{"formula": "Nb6MnTl2O18", "sg": "P-3m1", "xc": "PBE+U", "lattice parameter a [angstrom]": 7.683, "c-axis length [angstrom]": 8.178}
{"formula": "O3-sodium nickel oxide", "sg": "R-3m", "case": "at 5 GPa", "experiment": "NaNiO2 (CsCl2I type, R-3m) at ambient pressure: a = 2.96 Å (high-temperature form, stable above 220 C); NaNiO2 (monoclinic low-temperature form, C2/m) at ambient pressure: density 4.72 g/cm³", "xc": "PBE", "lattice parameter a [angstrom]": 2.961, "c-axis length [angstrom]": 15.43, "crystallographic density Dx [g cm⁻³]": 4.834, "mean nearest-neighbour distance [angstrom]": 2.065, "Ni-site bond length averaged over the 6 nearest neighbours [angstrom]": 1.977}
{"formula": "Nb3HfO8", "sg": "Cmmm", "xc": "MACE-MPA-0 (machine-learned potential)", "formation energy per atom [eV atom⁻¹]": -2.84}
{"formula": "Al2SbBi", "sg": "Pm", "case": "Pm order with 44% unlike pairs", "xc": "PBEsol", "mean atomic volume [Å³ per atom]": 30.6}
{"formula": "SnMoSe4", "case": "sheet", "xc": "PBEsol", "work function φ [eV]": 5.37}
{"formula": "Mo3Ru3P2", "sg": "Pm", "xc": "PBEsol", "lattice parameter a [angstrom]": 5.056, "unit-cell edge length b [angstrom]": 2.961, "c-axis length [angstrom]": 7.499, "crystallographic density Dx [g cm⁻³]": 9.658, "mean nearest-neighbour distance [angstrom]": 2.427, "β (conventional cell) [°]": 90.56}
{"formula": "Mg2KRbF6", "sg": "Fm-3m", "xc": "SevenNet-l3i5 (machine-learned potential)", "polycrystalline longitudinal sound velocity [km s⁻¹]": 5.878, "polycrystalline shear wave velocity [km s⁻¹]": 3.462, "elastic Debye temperature θD [K]": 477.2}
{"formula": "CuPVO4", "sg": "P21/c", "xc": "PBE+U", "mean atomic volume [Å³ per atom]": 12.5}
{"formula": "CoAgCu", "sg": "P3m1", "case": "-4.5% biaxial strain in the (0001) plane", "xc": "PBEsol", "mean atomic volume [Å³ per atom]": 12.2}
{"formula": "Nb2TaSrO6", "sg": "Amm2", "xc": "PBE", "mean atomic volume [Å³ per atom]": 13.1}
{"formula": "Li3Ni3TeO8", "sg": "R-3m", "case": "-0.8% biaxial strain in the (0001) plane", "xc": "PBEsol", "strain perpendicular to the (0001) plane [%]": 0.429}
{"formula": "bütschliite CaK2C2O6", "case": "-1.5% biaxial strain in the (0001) plane", "xc": "LDA", "direction-averaged hole mass mh (harmonic mean) [m₀]": 1.930, "strain energy [meV per atom]": 2.661, "direction-averaged in-plane stress σip (positive for tension) [GPa]": -2.222}
{"formula": "zinc aluminum selenide", "sg": "Fmm2", "xc": "r2SCAN", "remark": "doubtful: it includes the strain energy of another functional's geometry", "ΔE vs. I-4 order [meV per atom]": 9.238}
{"formula": "ZrAl2SrO6", "sg": "P4/mmm", "xc": "r2SCAN", "mean atomic volume [Å³ per atom]": 10.0}
{"formula": "Zr2S3Te", "sg": "P3m1", "xc": "optB88-vdW", "density of states within about 0.2 eV of the Fermi energy [states/eV per atom]": 0.510}
{"formula": "Sn4S7Se", "sg": "Pm", "case": "-1.5% uniaxial strain along [100]", "xc": "r2SCAN+rVV10", "computed bandgap [eV]": 1.07}